Simulation summary

compound; symmetry; system; method; remark; result
MoSSe₃V; P3m1, No. 156; +1% (0001) biaxial strain; PBE+D3(BJ); -; net moment 0.13 μB per atom
strontium zirconium tin oxide Sr₂ZrSnO₆; C2/m, No. 12; +1.5% (001) biaxial strain; PBE; -; "longest distance from Sn to its first shell of neighbours 2.102 Å; strain normal to the (001) plane -1.076 %"
calcium carbonate (CaCO₃); Pnma, No. 62; biaxially strained by +2% in the (010) plane, cell otherwise fixed; PBE; -; calculated smallest direct gap 4.673 eV
RuCuAl₄ intermetallic; Cmmm, No. 65; -1.5% (100) biaxial strain; SevenNet-l3i5 (machine-learned potential); -; "energy relative to the unstrained cell 4.347 meV/atom; mean in-plane stress, positive in tension -3.409 GPa"
MnPtTe2; Pmma; +1% uniaxial strain along [100]; PET-OMat-S (machine-learned potential); -; volume 22.2 Å³ per atom
AsBiSe₂Te; -; sheet; PBE; doubtful; ionization potential 5.65 eV
Li2VNbO6; R-3; -; PBE; -; hole mass (harmonic mean over directions) 2.016 m_e
ordered W₀.₅Mo₀.₅RuCo₂; Amm2, No. 38; -; PET-OMat-S (machine-learned potential); -; energy of formation -0.07 eV per atom
ordered Ga₀.₄Al₀.₆P₀.₄As₀.₆; Cm, No. 8; +3.6% (001) biaxial strain; GFN1-xTB (tight binding); -; "energy relative to the unstrained cell 16.21 meV/atom; mean in-plane stress, positive in tension 3.103 GPa"
AlCu intermetallic; Pm3̄m, No. 221; -; PBE; -; "density of states within about 0.2 eV of the Fermi level 0.343 states/eV per atom; mean Fermi velocity 8.976 10⁵ m/s; energy relative to the P-1 structure 72.14 meV/atom"
silver tin lead oxide Ag₅SnPbO₆; P312, No. 149; -; r²SCAN; -; "lattice constant a 5.853 Å; lattice constant c 6.437 Å; density 8.359 g/cm³; mean distance to the nearest neighbour 2.156 Å; shortest distance from Sn to its first shell of neighbours 2.101 Å; longest distance from Sn to its first shell of neighbours 2.101 Å"
ordered Sn₀.₅Ge₀.₅Se₁.₂₅S₀.₇₅; -; sheet, biaxial strain ε∥ = -1.2%; PBEsol; doubtful: the gap is so narrow that the bands may be inverted; hole mass (harmonic mean over directions) 0.339 m_e
CoCu intermetallic; P6̄m2, No. 187; -; PBEsol; doubtful; net moment 0.84 μB per atom
ordered Sc₀.₅Al₀.₅N; C2/m, No. 12; -0.8% (010) biaxial strain; PBE; -; "longest distance from N to its first shell of neighbours 2.262 Å; strain normal to the (010) plane 0.342 %"
tantalum(IV) selenide (TaSe₂); -; sheet, at the lattice parameters of TaS₂; PBEsol; -; "mean distance to the nearest neighbour 2.562 Å; height between the outermost atoms 3.427 Å; mean distance from the Se site to its 3 nearest neighbours 2.562 Å"
hafnium(IV) carbide (HfC); Fm3̄m, No. 225; at the lattice parameters of TiC; PBE; -; "mean distance to the nearest neighbour 2.167 Å; mean distance from the Hf site to its 6 nearest neighbours 2.167 Å"